Computed values

According to HSE06 hybrid DFT, AgSnP (R3m) has a calculated minimum vertical band gap of 2.135 eV.
At the WC level, ScInAuAl (Pmmm) (remark: doubtful: it includes the strain energy of another functional's geometry) shows a ΔH_f of -0.5 eV atom⁻¹.
According to r²SCAN+SOC, SrCaLa2Au (P4/mmm) has a ΔH_f of -0.3 eV atom⁻¹.
According to GGA-PBEsol, La3Bi6Sb2As (C2/m) has a bulk modulus B_0 of 61 GPa.
At the r2SCAN meta-GGA level, Zr3N4 (C2/m) (remark: without LO-TO splitting) shows a highest optical phonon frequency at Γ of 738 cm⁻¹.
At the OFR2 level, MgTiRuIr (F-43m) shows an atomic volume of 14 Å³ per atom.
According to WC, Sc3AlN (Cmmm, No. 65) has a calculated band gap E_g of 0.0 eV.
At the HSE06 hybrid DFT level, MoRh (Cmmm, No. 65) shows a ΔH_f of -0.2 eV atom⁻¹.
According to HSE06 hybrid DFT, InGa6P7 (R3m) (remark: without LO-TO splitting) has a highest optical phonon frequency at Γ of 397 cm⁻¹.
According to GGA-PBEsol, RhAg4 (I4/m, No. 87) has a ΔH_f of 0.2 eV atom⁻¹.
According to r2SCAN meta-GGA, GdKO2 (R-3m, No. 166) has a max. atomic spin moment m_s of 6.924 μ_B.
At the DFT-LDA level, InSiO3 (P-31m) shows a ΔH_f of -2.2 eV atom⁻¹.